Calculated properties

Q: What does TASK give for a regular O atom (as a self-trapping site) near the interface of amorphous HfO2 on amorphous InGaZn4O7 (3.6 Å into the amorphous HfO2 from interface 2, at a site bonded to 3 Hf) (remark: one site in one model; shallow levels aren't counted)?
A: The stable charge state at the VBM of amorphous InGaZn₄O₇ is 1 e and the stable charge state at the CBM of amorphous InGaZn₄O₇ is 0.00 e.

Q: What does HSE give for carbon interstitial near the heterointerface of an amorphous Al₂O₃ film on amorphous InGaZn₄O₇ (0.1 Å into the amorphous Al2O3 from interface 2, bonded to 2 O + 1 Zn at charge +3, bonded to 1 Ga + 1 O + 1 Zn at charge 0) (remark: one site in one model; shallow levels aren't counted; includes a wider rearrangement of the stack; a charge that is stable in HSE06 wasn't tried in r2SCAN; the defect moves or rebonds away from this site)?
A: The stable charge state at the VBM of amorphous InGaZn₄O₇ is 3 e and the stable charge state at the CBM of amorphous InGaZn₄O₇ is 2 e.